Within r²SCAN+rVV10, Mo(CO)6 adsorbed on (110)-oriented silicon terminated with one hydrogen per topmost surface atom (1.25 nm² cell) is found to have a nearest-neighbor distance from the molecule's O to surface Si of 3.54 Å. H2O adsorbed on a full inhibitor layer of 1,2,4-triazole (bound by triazole + NH2* → C2H2N3* + NH3; 3.4 per nm²) on amorphous Si3N4 with 4.3 NH2 and 4.3 NH per nm² (1.16 nm² cell) was studied in r²SCAN+rVV10 (remark: one patch of a glass that a learned potential made; the slab has a lower form), where its nearest-neighbor distance from the molecule's O to surface Si equals 2.13 Å, its nearest-neighbor distance from the molecule's H to surface N equals 1.82 Å, its relative lengthening of the molecule's most elongated O-H bond upon adsorption equals 3 % and its Bader charge of the adsorbate equals -0.02 e.